Calculated properties

With a mean-field microkinetic model on optB88-vdW//rev-vdW-DF2 (worse than guessing on published processes), we obtain for tungsten thermal ALD on the W(110) surface by alternating WOF<sub>4</sub> and CO pulses (doses: 10 Pa for 2 s then 100 Pa for 10 s, with 5 s purges) (remark: this model missed its lab check; saturation is unsure, as dense layers rebuild the surface; no growth of W, with solid C favoured; that may be false, as this functional puts deposition too far uphill) a net W growth per cycle (100 °C) of 0.00 atoms/nm² and a net W growth per cycle (300 °C) of 0.00 atoms/nm².